DFT results

At the r2SCAN meta-GGA level, Cu7Ag (space group C2/m) shows a C$_{46}$ of -25.3 GPa.
According to r2SCAN meta-GGA, Co2NiCu (space group R3m) has a C$_{11}$ of 369 GPa, a C$_{12}$ of 143 GPa, a C$_{13}$ of 108 GPa, a C$_{33}$ of 376 GPa, a C$_{44}$ of 73.8 GPa and a C$_{14}$ of 41.9 GPa.